Calculated properties

[hybrid DFT (HSE06)] stannite-type silver zinc tin sulfide, point defect I_S, 1 in every 16 substituted (remark: doubtful: it includes the strain energy of another functional's geometry): ΔE_sub = 1.22 eV
[DFT (LDA)] Ba2SrMgO (P4/mmm), neutral point defect V_O, 30 atoms/cell: mean density of states in a window of roughly ±0.4 eV centred on EF = 0.821 states/eV per atom